Calculated properties

Crystal	Symmetry	Theory	Result
NaTlPuF6	P-31c, No. 163	r²SCAN+U	Pu 5f electron count per atom (filled states) 4.6; VBM-referenced center of mass of the occupied Pu 5f partial DOS -1.20 eV; F 2p electron count per atom (filled states) 5.5; VBM-referenced center of mass of the occupied F 2p partial DOS -3.07 eV
ordered Ba0.5Ca0.5ZnIn	P-3m1, No. 164	DFT-r2SCAN	Ba 5p electron count per atom (filled states) 6.0; barycentre of the filled part of the Ba 5p band referenced to the Fermi energy -14.04 eV; Zn 3d electron count per atom (filled states) 10; barycentre of the filled part of the Zn 3d band referenced to the Fermi energy -7.31 eV; In 5s electron count per atom (filled states) 1.6; barycentre of the filled part of the In 5s band referenced to the Fermi energy -5.49 eV
Rb2PdI2Cl2	Pmm2	r²SCAN+rVV10	Rb 4p electron count per atom (filled states) 6.0; VBM-referenced center of mass of the occupied Rb 4p partial DOS -9.91 eV; Pd 4d electron count per atom (filled states) 9.0; VBM-referenced center of mass of the occupied Pd 4d partial DOS -1.74 eV; I 5p electron count per atom (filled states) 5.4; VBM-referenced center of mass of the occupied I 5p partial DOS -1.58 eV
ScVRu	Cmcm, No. 63	DFT-r2SCAN	Sc 3d electron count per atom (filled states) 1.9; barycentre of the filled part of the Sc 3d band referenced to the Fermi energy -2.03 eV; V 3d electron count per atom (filled states) 3.9; barycentre of the filled part of the V 3d band referenced to the Fermi energy -1.64 eV; Ru 4d electron count per atom (filled states) 7.5; barycentre of the filled part of the Ru 4d band referenced to the Fermi energy -2.47 eV